We ran r2SCAN on HSE06 geometries on interstitial Fe in monoclinic HfO2 (P21/c) (charge -1, spin 1/2, about C1 symmetry, nucleus: Hf with 7 O at 2.04 to 2.25 Å, 4.43 Å from the atom with the most spin) (remark: hardly checked against measurements for such a metal; the orbital term is left out, and may be large; the isotropic part lacks core polarization) and found that its Hf-177 isotropic HFCC is 11.3 MHz and its ¹⁷⁷Hf anisotropic hyperfine parameter b (A∥ = a + 2b) is 0.87 MHz.

When CH$_2$NH* → CH$_2$* + NH* on Si-terminated TaSi$_2$(10$\bar{1}$2) is calculated with optB88-vdW//rev-vdW-DF2 (remark: not checked against measurements; the surface itself rearranges), the Δ$_r$E for separately adsorbed species is -1.00 eV.